Simulation summary

rutile (titanium dioxide), Mg_Ti, in the q = -2 charge state / r2SCAN meta-GGA (remark: such values missed their lab check, which had only other elements) / initial-state Ti 2p binding-energy shift from the perfect crystal (mean over 2 atoms 2.9 Å from the defect's centre) -0.21 eV / initial-state Ti 2p binding-energy shift from the perfect crystal (mean over 3 atoms 3.5 Å from the defect's centre) -0.12 eV